DFT results

| Compound | Symmetry | Functional | Remark | Result |
|---|---|---|---|---|
| PrMg<sub>2</sub> (110)/cubic CdS (110) | - | r²SCAN+rVV10 | this method failed a lab check: work of separation | interfacial work of separation 1.80 J/m² |
| monolayer MoSSe (S side down) on Rh(100) | - | r²SCAN+rVV10 with HSE06 band edges | this method failed a lab check: a barrier's change between two contacts, against spectra | n-type SBH 0.767 eV; p-type SBH 1.18 eV |
| MnGa (110) on top of CaMg<sub>2</sub>Bi<sub>2</sub> (0001) | - | r²SCAN+rVV10 with HSE06 band edges | this method failed a lab check: a barrier's change between two metals on one substrate | n-type SBH 0.662 eV |
| IrO<sub>2</sub> (100) on top of KPrS<sub>2</sub> (10-14) | - | r²SCAN+rVV10 with HSE06 band edges | this method failed a lab check: a barrier's change between two metals on one substrate; 4f levels left out | n-type SBH 1.41 eV; p-type SBH 1.67 eV |
| KCl (110)/La<sub>2</sub>Zr<sub>2</sub>O<sub>7</sub> (110) junction | - | r²SCAN+rVV10 with HSE06 band edges | - | valence band step from La<sub>2</sub>Zr<sub>2</sub>O<sub>7</sub> to KCl -0.717 eV; conduction band step from La<sub>2</sub>Zr<sub>2</sub>O<sub>7</sub> to KCl 0.330 eV |
| CoMn | Pm-3m, #221 | r²SCAN | - | volumetric mass density 8.25 g/cm^3; energy above the lowest-energy combination of other phases 71 meV per atom; cohesive energy E<sub>c</sub> 4.10 eV/atom; electronic DOS g(E<sub>F</sub>) 0.74 per eV per atom |
| Ni<sub>3</sub>Sn<sub>4</sub> (100)/RuB<sub>2</sub> (110) | - | r²SCAN+rVV10 | - | interfacial work of separation 3.50 J/m²; minimum distance across the interface d<sub>min</sub> 1.98 Å; ΔΦ (Ni<sub>3</sub>Sn<sub>4</sub> relative to RuB<sub>2</sub>) -1.14 eV |
| CoZr<sub>3</sub> | Cmcm, #63 | r²SCAN | - | net magnetization 0.00 μB per atom |
| MgH<sub>2</sub> (110)/ZnSe<sub>2</sub> (110) junction, coincidence cell 2 | - | r²SCAN+rVV10 with HSE06 band edges | - | valence band step from ZnSe<sub>2</sub> to MgH<sub>2</sub> -2.60 eV; conduction band step from ZnSe<sub>2</sub> to MgH<sub>2</sub> 0.630 eV |
| P63/mmc Hf(10-10) on 6H SiC(10-10) | - | r²SCAN+rVV10 | - | minimum distance across the interface d<sub>min</sub> 2.20 Å; interface dipole -1.09 eV |
| P4/mbm V3B2(100) on Pnma NiSi(001) | - | r²SCAN+rVV10 | - | interfacial work of separation 4.57 J/m²; minimum distance across the interface d<sub>min</sub> 1.99 Å; ΔΦ (V<sub>3</sub>B<sub>2</sub> relative to NiSi) -1.03 eV |
| TaGe<sub>2</sub> in contact with BeTe (001) | - | r²SCAN with HSE06 band edges | this method failed a lab check: a barrier's change between two contacts on one III–V crystal; this method failed a lab check: a barrier's change between two nitrides or other such compounds on Si or Ge | n-type SBH 1.75 eV; p-type SBH 0.655 eV |
| P63/mmc Zr(10-10) on I-42d CuAlSe2(110), fit 4 | - | r²SCAN+rVV10 with HSE06 band edges | this method failed a lab check: a barrier's change between two metals on one substrate | n-type SBH 0.744 eV; p-type SBH 1.57 eV |
| MnSb (10-10)/Ga<sub>2</sub>AsP (112) [zincblende (110)] | - | r²SCAN+rVV10 | this method failed a lab check: work of separation | interfacial work of separation 1.16 J/m² |
| Ta<sub>3</sub>I<sub>7</sub> (001)/Cu<sub>2</sub>ZnSnS<sub>4</sub> (100) junction | - | r²SCAN+rVV10 with HSE06 band edges | - | valence band step from Cu<sub>2</sub>ZnSnS<sub>4</sub> to Ta<sub>3</sub>I<sub>7</sub> -0.293 eV; conduction band step from Cu<sub>2</sub>ZnSnS<sub>4</sub> to Ta<sub>3</sub>I<sub>7</sub> -0.379 eV |
| TaB<sub>2</sub> (0001) on top of hexagonal CdS (10-10) | - | r²SCAN+rVV10 with HSE06 band edges | this method failed a lab check: a barrier's change between two metals on one substrate | n-type SBH 0.474 eV; p-type SBH 1.72 eV |
| Th<sub>3</sub>Sb<sub>4</sub> (110)/SnO<sub>2</sub> (100) | - | r²SCAN+rVV10 | - | interfacial work of separation 2.59 J/m²; minimum distance across the interface d<sub>min</sub> 2.09 Å; interface dipole -1.48 eV |
| I4/mmm WSi2(001) on P21/c TaON(11-1) | - | r²SCAN+rVV10 | this method failed a lab check: work of separation | interfacial work of separation 2.25 J/m² |
| I4/mcm TlInTe2(100) on F-43m InP(111)B | - | r²SCAN+rVV10 | - | interfacial work of separation 0.572 J/m²; minimum distance across the interface d<sub>min</sub> 2.49 Å; interface dipole -0.211 eV |
| Ta<sub>2</sub>Si in contact with Si (001) | - | r²SCAN with HSE06 band edges | - | n-type SBH 0.319 eV; p-type SBH 0.800 eV |
| LaB<sub>6</sub> (111)/TeO<sub>3</sub> (0001), coincidence cell 2 | - | r²SCAN+rVV10 | - | minimum distance across the interface d<sub>min</sub> 1.46 Å; interface dipole -4.29 eV |
| WS<sub>2</sub> (0001)/As<sub>2</sub>S<sub>3</sub> (010) | - | r²SCAN+rVV10 | - | interfacial work of separation 0.285 J/m²; minimum distance across the interface d<sub>min</sub> 3.15 Å; interface dipole -0.00967 eV |
| Nb<sub>3</sub>Ag/amorphous HfSiO<sub>4</sub> interface | - | r²SCAN | a learned potential made the glass; this method failed a lab check: effective work function on HfO₂ | eWF 4.17 eV |
| R-3m RbHoO2(10-14) on Pnma LaLuO3(111) | - | r²SCAN+rVV10 with HSE06 band edges | 4f levels left out | valence band step from LaLuO<sub>3</sub> to RbHoO<sub>2</sub> 0.135 eV; conduction band step from LaLuO<sub>3</sub> to RbHoO<sub>2</sub> -1.36 eV |